Calculations on an atomically thin sheet of VNbS4 (biaxially strained in plane by +1%) with GGA-PBEsol yield a net spin moment of 0.10 Bohr magnetons per atom. Calculations on monoclinic MoSn2S6 (space group C2/m) with r2SCAN+rVV10 yield a net spin moment of 0.19 Bohr magnetons per atom. Calculations on MnNbS4 (space group Amm2) with LDA yield a net spin moment of 0.00 Bohr magnetons per atom. With GGA-PBEsol, we obtain for hcp Co (space group P6_3/mmc) a net spin moment of 1.62 Bohr magnetons per atom. As measured, it has a saturation moment per atom of 1.72 μB (bulk). With r2SCAN+rVV10, we obtain for tetragonal Hf2NbTiO8 (space group P-42m) (remark: doubtful: the run may have ended in a false, metastable or unconverged electronic or spin state) a net spin moment of 0.00 Bohr magnetons per atom. With GGA-PBE, we obtain for orthorhombic Fe2TiO5 (space group Cmc2_1) (+3% strain along [100], no Poisson relaxation) a net spin moment of 0.00 Bohr magnetons per atom. Calculations on ilmenite-type MnSnO3 (space group R-3) (-3% equibiaxial strain in (0001)) with LDA yield a net spin moment of 0.00 Bohr magnetons per atom. Calculations on tetragonal CuNi3 (space group I4/mmm) (under an applied pressure of 6 GPa) with GGA-PBE yield a net spin moment of 0.37 Bohr magnetons per atom. Calculations on FeSe (space group Cmme) (+1.5% biaxial strain in the (001) plane) with r²SCAN yield a net spin moment of 0.00 Bohr magnetons per atom. With GGA-PBEsol, we obtain for orthorhombic Mo2Co3Pd3 (space group Pmmm) a net spin moment of 0.13 Bohr magnetons per atom. With r²SCAN, we obtain for orthorhombic Sr2CoGaO5 (space group Fmmm) a net spin moment of 0.00 Bohr magnetons per atom. Calculations on cubic VCo2Pb (space group Fm-3m) with LDA yield a net spin moment of 0.75 Bohr magnetons per atom.